DFT results

Crystal	Space group	Case	Method	Remark	Result
cubic Mg6SnO8	Fm-3m	substitutional lithium impurity at the magnesium site	DD-RSH-CAM	further charges may be stable; The perfect crystal gains by a distortion that a defect or a carrier set off in another calculation, so it is probably unstable at 0 K, and these numbers are for the undistorted form	transition level ε(+1/0) measured from the VBM 1.62 eV; transition level ε(+1/0) measured down from the CBM 5.88 eV
chalcopyrite BeSnAs2	-	tin monovacancy	DFT-HSE06	further charges may be stable	transition level ε(+1/0) measured from the VBM 0.04 eV; transition level ε(+1/0) measured down from the CBM 1.29 eV
a-O66.67Zr33.33	-	iron interstitial defect, avg. over sites	DFT-HSE06	this method failed its lab check; a learned potential made the glass	transition level ε(+4/+3) measured from the VBM 0.68 eV
tetragonal AgCu2AsS4	I-42m	arsenic-on-copper antisite	DFT-HSE06	-	transition level ε(0/−2) measured from the VBM 0.80 eV; transition level ε(0/−2) measured down from the CBM 0.39 eV
MgAgAs-type ScAuSn	-	gold-on-scandium antisite	DD-RSH-CAM	-	transition level ε(0/−1) measured from the VBM 0.03 eV; transition level ε(0/−1) measured down from the CBM 0.09 eV; transition level ε(−1/−2) measured from the VBM 0.11 eV; transition level ε(−1/−2) measured down from the CBM 0.01 eV
monoclinic AgIn(SO4)2	C2/m	oxygen monovacancy, 4i position, fractional coordinates 0.27, 0, 0.11	DFT-HSE06	further charges may be stable	transition level ε(+2/0) measured from the VBM 0.66 eV; transition level ε(+2/0) measured down from the CBM 3.65 eV
monoclinic BaSc2Si3O10	P21/m	barium monovacancy	DFT-HSE06	further charges may be stable	transition level ε(+2/+1) measured from the VBM 0.70 eV; transition level ε(+1/0) measured from the VBM 0.91 eV
GaAs	-	substitutional hydrogen impurity at the arsenic site	DFT-HSE06	further charges may be stable	transition level ε(+2/0) measured from the VBM 0.54 eV; transition level ε(+2/0) measured down from the CBM 0.81 eV; transition level ε(0/−2) measured from the VBM 1.08 eV; transition level ε(0/−2) measured down from the CBM 0.27 eV
4H-SiC	-	substitutional sodium impurity at the carbon site, Wyckoff position 2b at (1/3, 2/3, 0.44)	DFT-HSE06	-	transition level ε(+3/+2) measured from the VBM 1.15 eV; transition level ε(+3/+2) measured down from the CBM 1.99 eV
orthorhombic Ca3In2As4	Pnnm	arsenic self-interstitial	DFT-HSE06	-	transition level ε(+1/−1) measured from the VBM 0.36 eV; transition level ε(+1/−1) measured down from the CBM 0.52 eV
orthorhombic Ba2CaPd3O6	Fmmm	oxygen monovacancy, Wyckoff site 32p, x = 0.19, y = 0.12, z = 0.4	DFT-HSE06	-	transition level ε(−1/−2) measured from the VBM 2.35 eV; transition level ε(−1/−2) measured down from the CBM 0.71 eV
tetragonal Rb5LiO2Te	P4/mmm	substitutional fluorine impurity at the oxygen site	r²SCAN+rVV10 with HSE06 band edges	further charges may be stable	transition level ε(+1/0) measured from the VBM 1.85 eV
orthorhombic RbH2PO2	Pnma	substitutional chlorine impurity at the oxygen site	r²SCAN with HSE06 band edges	further charges may be stable	transition level ε(+1/−1) measured from the VBM 3.60 eV; transition level ε(+1/−1) measured down from the CBM 3.18 eV
amorphous indium-gallium-zinc-oxygen (14.3 at.% In, 14.3 at.% Ga, 14.3 at.% Zn and 57.1 at.% O)	-	nickel substitutional on zinc (NiZn), site-averaged	DFT-HSE06	this method failed its lab check; a learned potential made the glass	transition level ε(+1/0) measured from the VBM 0.98 eV; transition level ε(+1/0) measured down from the CBM 1.71 eV
1T-SnSe2	-	substitutional niobium impurity at the tin site	DD-RSH-CAM	-	transition level ε(0/−1) measured from the VBM 1.27 eV; transition level ε(0/−1) measured down from the CBM 0.18 eV
tetragonal CuBS2	I-42d	substitutional magnesium impurity at the copper site	DFT-HSE06	-	transition level ε(+1/−1) measured from the VBM 2.55 eV; transition level ε(+1/−1) measured down from the CBM 0.21 eV
ZnO	-	substitutional arsenic impurity at the oxygen site	r²SCAN with HSE06 band edges	-	transition level ε(+1/0) measured from the VBM 1.44 eV; transition level ε(+1/0) measured down from the CBM 1.09 eV
monoclinic InNbO4	C2/m	indium monovacancy	r²SCAN with HSE06 band edges	further charges may be stable	transition level ε(+3/+2) measured from the VBM 0.51 eV
skutterudite IrAs3	-	substitutional tellurium impurity at the arsenic site	DFT-HSE06	-	transition level ε(+1/−1) measured from the VBM 0.32 eV; transition level ε(+1/−1) measured down from the CBM 0.43 eV
rhombohedral SbSiTe3	R-3	hydrogen interstitial defect	DFT-HSE06	-	transition level ε(+1/−1) measured from the VBM 0.13 eV; transition level ε(+1/−1) measured down from the CBM 0.80 eV
rhombohedral TlBiS2	R-3m	substitutional tin impurity at the bismuth site	DFT-HSE06	-	transition level ε(+1/−1) measured from the VBM 0.57 eV; transition level ε(+1/−1) measured down from the CBM 0.26 eV
MgCdGe2As4	I-4	O on As's site	DFT-HSE06	-	transition level ε(+1/0) measured from the VBM 0.45 eV; transition level ε(+1/0) measured down from the CBM 0.66 eV; transition level ε(0/−1) measured from the VBM 0.57 eV; transition level ε(0/−1) measured down from the CBM 0.54 eV
cubic YPtSb	F-43m	hydrogen interstitial defect	DD-RSH-CAM	further charges may be stable	transition level ε(+1/−1) measured from the VBM 0.03 eV; transition level ε(+1/−1) measured down from the CBM 0.63 eV
PbTi2O6	C2/m	Nb on Ti's site	r²SCAN with HSE06 band edges	further charges may be stable	transition level ε(+1/0) measured from the VBM 2.21 eV; transition level ε(+1/0) measured down from the CBM 0.01 eV